{"formula": "TiN (100), bare", "case": "reaction ZrCl4 → ZrCl3* + Cl* at a full inhibitor layer of aniline (bound by aniline → C6H6N* + ½ H2; 4.5 per nm²), 1.78 nm² supercell", "xc": "r2SCAN+rVV10", "remark": "other bonds change too; the inhibitors move aside, over an unknown barrier", "Bader partial charge on the reacting Zr atom in the transition-state structure [e]": 2.27, "Bader partial charge on the reacting Cl atom in the transition-state structure [e]": -0.70}
{"formula": "amorphous RuO2 film on Ru(0001) bearing 3.8 OH/nm² (model of the native oxide on Ru)", "case": "reaction O-[C4H12NSi]* + Hf(NMe2)4 → O-Hf(NMe2)3* + [C4H12NSi]NMe2 (Hf(NMe2)4 = tetrakis(dimethylamido)hafnium) at a full inhibitor layer of bis(dimethylamino)dimethylsilane (bound by SiMe2(NMe2)2 + H* → SiC4H12N* + C2H7N; 1.9 per nm²), 1.57 nm² supercell", "xc": "rev-vdW-DF2//r2SCAN+rVV10", "remark": "not checked against measurements; its electronic state is in doubt; one patch of a glass that a learned potential made", "reaction energy from the separated reactants to the adsorbed products [eV]": -0.10, "E(separated products) − E(separated reactants) [eV]": -1.23}
{"formula": "AlN(0001), with NH2 on three in four of the top Al atoms and NH3 on the rest, carrying the product of Ru(chd)(CO)3 → Ru(chd)(CO)2* + CO", "case": "reaction Ru(chd)(CO)2* + H2 → RuH(CO)2(chd·H)*, 1.00 nm² surface unit cell, gas-phase pressure of 10 Pa", "xc": "transition-state theory on rev-vdW-DF2//r2SCAN+rVV10", "remark": "not checked against measurements; the polar slab has an unscreened field; the surface rearranged as it relaxed", "log10(k/s⁻¹) from the adsorbed state at 250 °C": 8.9}
{"formula": "amorphous WO3 with 4.1 OH per nm² (a model of tungsten's native oxide)", "case": "reaction O-[C6H11]* + MoO2Cl2 → O-MoOCl2(O[C6H11])* at a full inhibitor layer of 3-hexyne (bound by hexyne + H* → C6H11*; 2.7 per nm²), 1.46 nm² cell, gas at 10 Pa", "xc": "transition-state theory on r2SCAN+rVV10", "remark": "not checked against measurements; a surface atom is drawn up, over an unknown barrier; from a constrained structure, not a true saddle; its electronic state is in doubt; one patch of a glass that a learned potential made; the product can fall back, so it assumes a further step that takes 1 s; with estimated vibrations", "log10 of the net turnover frequency in s⁻¹ at 250 °C, neglecting competing reactions": -20.8, "log10 of the net turnover frequency in s⁻¹ at 400 °C, neglecting competing reactions": -19.0, "log10 of the net turnover frequency in s⁻¹ at 550 °C, neglecting competing reactions": -18.1}
{"formula": "amorphous HfO2 surface with an OH density of 6.7 nm⁻²", "case": "reaction O-H* + HfCp(NMe2)3 → O-Hf(C5H5)(NMe2)2* + HNMe2 (HfCp(NMe2)3 = (cyclopentadienyl)tris(dimethylamido)hafnium) at a full inhibitor layer of 1-octanethiol (bound by OctSH + OH* → C8H17S* + H2O; 4.2 per nm²), 1.19 nm² supercell", "xc": "HSE06-D3(BJ)//r2SCAN+rVV10", "remark": "not checked against measurements; from a constrained structure, not a true saddle; one patch of a glass that a learned potential made", "transition-state energy referenced to the reactants at infinite separation [eV]": 11.78, "reaction barrier from the adsorbed state [eV]": 12.44, "change in transition-state energy on inhibition, inhibited minus uninhibited, most favourable site on each surface [eV]": 13.53}
{"formula": "bare (110) face of tungsten", "case": "reaction [C6H5N]H* + MoOCl4 → [C6H5N]MoCl4(OH)* at a full inhibitor layer of aniline (bound by aniline → C6H6N* + ½ H2; 2.7 per nm²), 1.48 nm² supercell", "xc": "r2SCAN+rVV10", "interatomic distance between the reacting hydrogen and oxygen atoms at the transition state [Å]": 1.11, "interatomic distance between the reacting molybdenum and nitrogen atoms at the transition state [Å]": 3.74, "interatomic distance between the reacting nitrogen and hydrogen atoms at the transition state [Å]": 1.45}
{"formula": "bare (111) face of platinum", "case": "reaction C6H9* + H2 → hexyne + H* at a full inhibitor layer of 3-hexyne (bound by hexyne → C6H9* + ½ H2; 3.0 per nm²), 1.67 nm² surface unit cell, gas-phase pressure of 10 Pa", "xc": "transition-state theory on r2SCAN+rVV10", "remark": "this method missed its lab check on layers' densities and losses; the loss may only thin the layer", "log10 of the net turnover frequency in s⁻¹ at 150 °C, neglecting competing reactions": -9.3, "log10 of the net turnover frequency in s⁻¹ at 250 °C, neglecting competing reactions": -5.4, "log10 of the net turnover frequency in s⁻¹ at 350 °C, neglecting competing reactions": -2.9, "log10 of the net turnover frequency in s⁻¹ at 450 °C, neglecting competing reactions": -1.2}
{"formula": "amorphous MoO3 surface bearing 4.1 OH groups per square nanometer, a model of the native oxide on Mo metal", "case": "reaction MoCl5 → MoCl4* + Cl* at a full inhibitor layer of bis(dimethylamino)dimethylsilane (bound by SiMe2(NMe2)2 + H* → SiC4H12N* + C2H7N; 2.0 per nm²), 1.46 nm² supercell", "xc": "rev-vdW-DF2//r2SCAN+rVV10", "remark": "not checked against measurements; an unconfirmed saddle; one patch of a glass that a learned potential made", "transition-state energy referenced to the reactants at infinite separation [eV]": -0.63, "change in transition-state energy on inhibition, inhibited minus uninhibited, most favourable site on each surface [eV]": 0.12}
{"formula": "bare (110) face of molybdenum", "case": "dicarbonyl(methylcyclopentadienyl)(nitrosyl)molybdenum adsorbed on a full inhibitor layer of aniline (bound by aniline → C6H6N* + ½ H2; 2.6 per nm²), 1.54 nm² supercell", "xc": "transition-state theory on optB88-vdW//r2SCAN+rVV10", "remark": "not checked against measurements; with estimated vibrations", "molecular desorption activation energy from the local Arrhenius slope at 250 °C [eV]": 0.73, "decadic logarithm of the molecular desorption rate constant in s⁻¹ at 150 °C": 9.1, "decadic logarithm of the molecular desorption rate constant in s⁻¹ at 250 °C": 10.8, "decadic logarithm of the molecular desorption rate constant in s⁻¹ at 350 °C": 11.9}
{"formula": "β-Si3N4(0001) slab carrying 6.0 OH and 6.0 NH surface groups per nm²", "case": "reaction O-[C4H12NSi]* + MoCl5 → O-MoCl4* + [C4H12NSi]Cl at a full inhibitor layer of bis(dimethylamino)dimethylsilane (bound by SiMe2(NMe2)2 + H* → SiC4H12N* + C2H7N; 2.0 per nm²), 1.50 nm² surface unit cell, gas-phase pressure of 10 Pa", "xc": "transition-state theory on rev-vdW-DF2//r2SCAN+rVV10", "remark": "not checked against measurements; an unconfirmed saddle; the slab has a lower form; with estimated vibrations", "log10(k/s⁻¹) from the adsorbed state at 400 °C": -15.2}
{"formula": "hydroxylated hexagonal La2O3(0001) (10.0 OH/nm²)", "case": "reaction Ru(tmm)(CO)3 → RuC7H6O3* (in which the surface's O-H bond parts; Ru(tmm)(CO)3 = tricarbonyl(trimethylenemethane)ruthenium) at a full inhibitor layer of butanethiol (bound by BuSH + OH* → C4H9S* + H2O; 5.8 per nm²), 1.20 nm² supercell", "xc": "ωB97M-V//r2SCAN+rVV10", "remark": "not checked against measurements; from a constrained structure, not a true saddle; the slab has a lower form; the surface has many forms, and lower ones may exist", "transition-state energy referenced to the reactants at infinite separation [eV]": 5.32, "reaction barrier from the adsorbed state [eV]": 5.74, "change in transition-state energy on inhibition, inhibited minus uninhibited, most favourable site on each surface [eV]": 5.33}
{"formula": "bare Cu(111)", "case": "reaction C12H28NSi* + H2O → SiMe2(nOct)(NMe2) + OH* at a full inhibitor layer of (dimethylamino)dimethyl(octyl)silane (bound by SiMe2(nOct)(NMe2) → SiC12H28N* + ½ H2; 1.3 per nm²), 1.48 nm² cell, gas at 10 Pa", "xc": "transition-state theory on optB88-vdW//r2SCAN+rVV10", "remark": "r2SCAN+rVV10 missed its lab check on layers' densities and losses; crowded by its periodic images", "log10 of the net turnover frequency in s⁻¹ at 150 °C, neglecting competing reactions": -5.5, "log10 of the net turnover frequency in s⁻¹ at 250 °C, neglecting competing reactions": -4.2, "log10 of the net turnover frequency in s⁻¹ at 350 °C, neglecting competing reactions": -3.3, "log10 of the net turnover frequency in s⁻¹ at 450 °C, neglecting competing reactions": -2.6}
{"formula": "bare (0001) face of ruthenium", "case": "reaction [C12H28NSi]* + HfCp(NMe2)3 → NMe2* + [C12H28NSi]Hf(C5H5)(NMe2)2* (HfCp(NMe2)3 = (cyclopentadienyl)tris(dimethylamido)hafnium) at a full inhibitor layer of (dimethylamino)dimethyl(octyl)silane (bound by SiMe2(nOct)(NMe2) → SiC12H28N* + ½ H2; 1.9 per nm²), 1.57 nm² surface unit cell, gas-phase pressure of 10 Pa", "xc": "transition-state theory on r2SCAN+rVV10", "remark": "not checked against measurements; from a constrained structure, not a true saddle; with estimated vibrations", "log10 of the attempt frequency for reaction from the adsorbed state in s⁻¹ at 250 °C": 8.4}
{"formula": "clean (001) surface of C54-type TiSi2", "case": "MoCl5 adsorbed on a full inhibitor layer of ethanol (bound by EtOH → C2H5O* + H*; 5.1 per nm²), 1.57 nm² supercell", "xc": "r2SCAN+rVV10", "remark": "the adsorbed precursor is ionized, so this holds only at about one per cell; the slab has a lower form", "shortest Cl–H distance between the molecule and an inhibitor (Cl in the molecule, H in the inhibitor) [Å]": 2.63, "elevation of the precursor's Mo above the highest non-hydrogen atom of the undisturbed layer [Å]": 2.3, "net molecular charge in the adsorbed state (Bader partitioning) [e]": -0.78}
{"formula": "clean CoSi2(111) surface with Si-Co-Si trilayer termination", "case": "reaction [C4H9S]* + HfCl4 → Cl* + [C4H9S]HfCl3 at a full inhibitor layer of butanethiol (bound by BuSH → C4H9S* + H*; 3.6 per nm²), less one molecule per cell,, 1.10 nm² surface unit cell, gas-phase pressure of 10 Pa", "xc": "transition-state theory on r2SCAN+rVV10", "remark": "not checked against measurements; with estimated vibrations", "Arrhenius activation energy at 250 °C, relative to the adsorbed state [eV]": 0.36, "log10 of the attempt frequency for reaction from the adsorbed state in s⁻¹ at 250 °C": 12.6, "log10(k/s⁻¹) from the adsorbed state at 250 °C": 9.2, "log10 of the backward rate constant (s⁻¹) at 250 °C": 11.7, "Ea for desorption of the gaseous product (Arrhenius, 250 °C) [eV]": 1.54, "log10 of the product desorption prefactor in s⁻¹ (250 °C)": 19.0}
{"formula": "dimerized Si(100)-(2×1) slab bearing one NH2 per dimer along one side of the row and one H per dimer along the other", "case": "reaction Si-H* + Ru(tmm)(CO)3 → Si-Ru(CO)3(tmm·H)* (Ru(tmm)(CO)3 = tricarbonyl(trimethylenemethane)ruthenium) at a full inhibitor layer of butanethiol (bound by BuSH + NH2* → C4H9S* + NH3; 3.4 per nm²), less one molecule per cell,, 1.18 nm² supercell", "xc": "r2SCAN+rVV10", "remark": "not checked against measurements", "reaction energy from the separated reactants to the adsorbed products [eV]": -0.10}
{"formula": "SiOCH model surface of methylated a-SiO2 (2.8 Si-CH3/nm², 1.4 OH/nm²)", "case": "reaction O-H* + AlHMe2 → O-AlMe2* + H2 (AlHMe2 = hydridodimethylaluminium) at a full inhibitor layer of (dimethylamino)trimethylsilane (bound by SiMe3(NMe2) + H* → SiC3H9* + C2H7N; 0.7 per nm²), 1.45 nm² supercell", "xc": "optB88-vdW//r2SCAN+rVV10", "remark": "not checked against measurements; one patch of a glass that a learned potential made; the slab may have a lower form", "transition-state energy referenced to the reactants at infinite separation [eV]": 0.32, "reaction barrier from the adsorbed state [eV]": 1.24, "change in transition-state energy on inhibition, inhibited minus uninhibited, most favourable site on each surface [eV]": 1.10, "reaction energy from the separated reactants to the adsorbed products [eV]": -1.28, "E(separated products) − E(separated reactants) [eV]": -1.12}
{"formula": "hydroxylated monoclinic ZrO2(-111), with 4.5 bridging OH per nm²", "case": "reaction [C5H7O2]* + Zr(NMe2)4 → NMe2* + [C5H7O2]Zr(NMe2)3* (Zr(NMe2)4 = tetrakis(dimethylamido)zirconium) at a full inhibitor layer of acetylacetone (enol) (bound by Hacac + OH* → C5H7O2* + H2O; 3.0 per nm²), 1.33 nm² cell", "xc": "rev-vdW-DF2//r2SCAN+rVV10", "remark": "not checked against measurements; other bonds change too", "reaction energy from the separated reactants to the adsorbed products [eV]": 1.79}
{"formula": "Si-OH/Ge-H-terminated Si0.5Ge0.5(100), every dimer having OH on its Si and H on its Ge, on alternate sides of the row", "case": "bis(ethylcyclopentadienyl)ruthenium adsorbed on a full inhibitor layer of (dimethylamino)trimethylsilane (bound by SiMe3(NMe2) + H* → SiC3H9* + C2H7N; 3.3 per nm²), 1.22 nm² supercell", "xc": "rev-vdW-DF2//r2SCAN+rVV10", "remark": "not checked against measurements; one random arrangement of the alloy", "ΔE_ads for the molecularly adsorbed state (negative = stable) [eV]": -0.49}
{"formula": "hydroxyl-covered wurtzite ZnO(0001) (bridging OH coverage 5.6 nm⁻²)", "case": "reaction Hf(NEtMe)4 → Hf(NEtMe)3* + NEtMe* (with further changes of bonds; Hf(NEtMe)4 = tetrakis(ethylmethylamido)hafnium), 1.08 nm² supercell", "xc": "optB88-vdW//r2SCAN+rVV10", "remark": "not checked against measurements; other bonds change too; the polar slab has an unscreened field", "energy of the adsorbed products relative to the separated reactants, with surface annealing [eV]": -3.79}
{"formula": "bare Co(0001)", "case": "reaction Co(CO)3(NO) → O* + C3CoNO3*, 0.84 nm² cell", "xc": "r2SCAN+rVV10", "remark": "not checked against measurements", "energy of the adsorbed products relative to the separated reactants, with surface annealing [eV]": -4.52}
{"formula": "amorphous Ta2O5 surface with an OH density of 4.7 nm⁻²", "case": "reaction MoCl5 → MoCl4* + Cl* at a full inhibitor layer of acetic acid (bound by AcOH + OH* → C2H3O2* + H2O; 3.9 per nm²), 1.27 nm² surface unit cell, gas-phase pressure of 10 Pa", "xc": "transition-state theory on HSE06-D3(BJ)//r2SCAN+rVV10", "remark": "not checked against measurements; a lower path may exist; from a constrained structure, not a true saddle; one patch of a glass that a learned potential made; the inhibitors move aside, over an unknown barrier; the reference layer relaxed to a lower form; the slab has a lower form; the top may be a constrained point on the way into the layer; with estimated vibrations", "log10(k/s⁻¹) from the adsorbed state at 400 °C": 2.6}
{"formula": "Ru(0001) (bare) versus a-Al2O3 with 7.2 F nm⁻²", "case": "initial uptake of tricarbonyl(2,3-dimethylbutadiene)ruthenium with no inhibitor, P_prec = 10 Pa", "xc": "transition-state theory on optB88-vdW//r2SCAN+rVV10 (no better than guessing on published processes)", "remark": "r2SCAN+rVV10 missed its lab check on sticking probabilities; first steps on ideal surfaces, not a film's selectivity; one patch of a glass that a learned potential made; the limits are for a further step that takes 1 s or no time; the slab has a lower form; this approach missed its lab check on selectivity; uptake on Ru(0001) may be too high", "lower limit of log10 of the uptake rate on ruthenium (0001) over that on fluorinated Al2O3 at 150 °C": 0.0, "upper limit of log10[r(Ru(0001))/r(F-terminated Al2O3)] at 150 °C": 7.6}
{"formula": "wurtzite CoO(0001) with 5.7 bridging OH per nm² (a model of native cobalt oxide)", "case": "reaction MoO2Cl2 → MoO2Cl* + Cl* at a full inhibitor layer of butylphosphonic acid (bound by BuPO3H2 → PC4H10O3* + H*; 2.8 per nm²), 1.40 nm² supercell", "xc": "optB88-vdW//r2SCAN+rVV10", "remark": "not checked against measurements; this method nearly closes the oxide's gap", "transition-state energy referenced to the reactants at infinite separation [eV]": -0.07, "reaction barrier from the adsorbed state [eV]": 1.18, "change in transition-state energy on inhibition, inhibited minus uninhibited, most favourable site on each surface [eV]": 2.21, "reaction energy from the separated reactants to the adsorbed products [eV]": -0.95}
{"formula": "Cu2O(100) with 5.6 bridging OH per nm² (a model of copper's native oxide), carrying the product of Ru(C6H6)(chd) → C12H13Ru* + H* (by C-H scission, and then H2O leaves to the gas, taking the surface's OH with it)", "case": "H2 adsorbed, 1.43 nm² supercell", "xc": "optB88-vdW//r2SCAN+rVV10", "remark": "not checked against measurements; the precursor's own reaction is doubtful", "ΔE_ads for the molecularly adsorbed state (negative = stable) [eV]": -0.12}
{"formula": "amorphous Al2O3 surface with an OH density of 7.2 nm⁻²", "case": "reaction C7H5O2* + H* → PhCOOH at a full inhibitor layer of benzoic acid (bound by PhCOOH + OH* → C7H5O2* + H2O; 4.5 per nm²), 1.11 nm² supercell", "xc": "transition-state theory on ωB97M-V//r2SCAN+rVV10", "remark": "r2SCAN+rVV10 missed its lab check on layers' densities and losses; one patch of a glass that a learned potential made; the saddle may be that of another motion; the slab has a lower form", "log10 of the net turnover frequency in s⁻¹ at 150 °C, neglecting competing reactions": -0.6, "log10 of the net turnover frequency in s⁻¹ at 250 °C, neglecting competing reactions": 2.1, "log10 of the net turnover frequency in s⁻¹ at 350 °C, neglecting competing reactions": 4.0, "log10 of the net turnover frequency in s⁻¹ at 450 °C, neglecting competing reactions": 5.3}